Q: What does HSE06 with spin–orbit coupling give for In0.0625Ga0.9375Sb/AlAs0.1875Sb0.8125 on GaSb(001)?
A: The electron barrier from the first layer into the second is 0.386 eV, the hole barrier from the first layer into the second is 0.555 eV, the computed first layer's gap is 0.499 eV and the computed second layer's gap is 1.441 eV.

Task: estimate the HSE06 with spin–orbit coupling result for the Sn0.03125Ge0.96875/Mg0.0625Zn0.9375Se interface grown on GaAs(110) (remark: this method failed a lab check: barrier for electrons).
Answer: electron barrier from the first layer into the second 0.107 eV

Task: estimate the a dielectric-dependent hybrid with spin–orbit coupling result for the BaTi0.5Zr0.5O3/KNbO3 interface grown on BaTi0.5Zr0.5O3(001) (remark: this method failed a lab check: barrier for electrons).
Answer: electron barrier from the first layer into the second -1.053 eV

Task: estimate the HSE06 with spin–orbit coupling result for In0.1875Al0.8125As0.125Sb0.875/GaSb on InAs(001).
Answer: electron barrier from the first layer into the second -0.383 eV, hole barrier from the first layer into the second -0.379 eV, computed first layer's gap 1.372 eV and computed second layer's gap 0.610 eV

Q: What does a dielectric-dependent hybrid with spin–orbit coupling give for the CaTi0.75Sn0.25O3/KNbO3 interface grown on GdScO3(001) (remark: this method failed a lab check: barrier for electrons)?
A: The electron barrier from the first layer into the second is -0.963 eV.

Q: What does HSE06 with spin–orbit coupling give for the Zn0.375Hg0.625S/Mg0.875Zn0.125S interface grown on GaAs(110)?
A: The electron barrier from the first layer into the second is 1.782 eV, the hole barrier from the first layer into the second is 1.209 eV, the computed first layer's gap is 1.234 eV and the computed second layer's gap is 4.225 eV.

Q: What does HSE06 with spin–orbit coupling give for the Ge0.9375Si0.0625/Sn0.125Si0.875 interface grown on Ge0.9375Si0.0625(001)?
A: The electron barrier from the first layer into the second is -0.481 eV, the hole barrier from the first layer into the second is 0.366 eV, the computed first layer's gap is 0.783 eV and the computed second layer's gap is 0.667 eV.

Task: estimate the HSE06 with spin–orbit coupling result for the GaAs/AlP0.25As0.75 interface grown on GaAs(110).
Answer: electron barrier from the first layer into the second 0.009 eV, hole barrier from the first layer into the second 0.668 eV, computed first layer's gap 1.304 eV and computed second layer's gap 1.982 eV

Q: What does HSE06 with spin–orbit coupling give for AlP0.0625Sb0.9375/GaSb on AlAs0.25Sb0.75(110)?
A: The electron barrier from the first layer into the second is -0.130 eV, the hole barrier from the first layer into the second is -0.500 eV, the computed first layer's gap is 1.297 eV and the computed second layer's gap is 0.668 eV.

Task: estimate the a dielectric-dependent hybrid with spin–orbit coupling result for Ba0.5Sr0.5TiO3/La0.5Bi0.5GaO3 on SrTiO3(001) (remark: this method failed a lab check: barrier for electrons).
Answer: electron barrier from the first layer into the second 1.333 eV

Q: What does a dielectric-dependent hybrid with spin–orbit coupling give for the KNb0.5Ta0.5O3/Ag0.5K0.5TaO3 interface grown on SrTiO3(001) (remark: this method failed a lab check: barrier for electrons)?
A: The electron barrier from the first layer into the second is 0.474 eV.

Q: What does HSE06 with spin–orbit coupling give for AlAs0.4375P0.5625/GaAs on GaAs(110)?
A: The electron barrier from the first layer into the second is 0.080 eV, the hole barrier from the first layer into the second is -0.765 eV, the computed first layer's gap is 1.989 eV and the computed second layer's gap is 1.304 eV.

Task: estimate the HSE06 with spin–orbit coupling result for the InAs/AlSb0.875P0.125 interface grown on InAs(110).
Answer: electron barrier from the first layer into the second 1.290 eV, hole barrier from the first layer into the second -0.146 eV, computed first layer's gap 0.300 eV and computed second layer's gap 1.444 eV

Q: What does HSE06 with spin–orbit coupling give for Al0.1875Ga0.8125As/GaAs on Al0.0625Ga0.9375As(001)?
A: The electron barrier from the first layer into the second is -0.119 eV, the hole barrier from the first layer into the second is -0.113 eV, the computed first layer's gap is 1.534 eV and the computed second layer's gap is 1.302 eV.

Q: What does HSE06 with spin–orbit coupling give for Ge/AlAs0.75P0.25 on Ge(110) (remark: this method failed a lab check: barrier for electrons)?
A: The electron barrier from the first layer into the second is -0.076 eV.

Task: estimate the HSE06 with spin–orbit coupling result for the In0.5Al0.375Ga0.125P/Ga0.0625Al0.9375As interface grown on GaAs(001).
Answer: electron barrier from the first layer into the second -0.059 eV, hole barrier from the first layer into the second -0.173 eV, computed first layer's gap 2.200 eV and computed second layer's gap 1.968 eV

Q: What does a dielectric-dependent hybrid with spin–orbit coupling give for SrSnO3/Ba0.5Sr0.5HfO3 on Ba0.5Sr0.5HfO3(001) (remark: this method failed a lab check: barrier for electrons)?
A: The electron barrier from the first layer into the second is 2.214 eV.

Q: What does HSE06 with spin–orbit coupling give for Al0.6875Ga0.3125As/In0.0625Ga0.9375As on GaAs(001)?
A: The electron barrier from the first layer into the second is -0.343 eV, the hole barrier from the first layer into the second is -0.420 eV, the computed first layer's gap is 1.954 eV and the computed second layer's gap is 1.191 eV.

Task: estimate the HSE06 with spin–orbit coupling result for the AlN/Ga0.5625Al0.4375N interface grown on GaN(0001).
Answer: electron barrier from the first layer into the second -0.857 eV, computed first layer's gap 5.080 eV and computed second layer's gap 4.003 eV

Q: What does HSE06 with spin–orbit coupling give for the Al0.1875In0.8125P/In0.1875Al0.6875Ga0.125As interface grown on InP(001)?
A: The electron barrier from the first layer into the second is 0.259 eV, the hole barrier from the first layer into the second is -0.232 eV, the computed first layer's gap is 1.676 eV and the computed second layer's gap is 1.703 eV.

Task: estimate the HSE06 with spin–orbit coupling result for the Ga0.5625In0.4375P/AlP0.1875As0.8125 interface grown on GaAs(001).
Answer: electron barrier from the first layer into the second -0.154 eV, hole barrier from the first layer into the second 0.159 eV, computed first layer's gap 1.955 eV and computed second layer's gap 1.959 eV

Q: What does HSE06 with spin–orbit coupling give for the Cd0.875Hg0.125Te/CdTe interface grown on CdTe(110)?
A: The electron barrier from the first layer into the second is 0.183 eV, the hole barrier from the first layer into the second is 0.070 eV, the computed first layer's gap is 1.013 eV and the computed second layer's gap is 1.266 eV.

Q: What does a dielectric-dependent hybrid with spin–orbit coupling give for the LaY0.75Al0.25O3/LaIn0.75Sc0.25O3 interface grown on LaIn0.75Sc0.25O3(001) (remark: this method failed a lab check: barrier for electrons)?
A: The electron barrier from the first layer into the second is -1.078 eV.

Q: What does HSE06 with spin–orbit coupling give for the AlP0.125As0.875/GaAs interface grown on GaAs(110)?
A: The electron barrier from the first layer into the second is -0.051 eV, the hole barrier from the first layer into the second is -0.631 eV, the computed first layer's gap is 1.987 eV and the computed second layer's gap is 1.304 eV.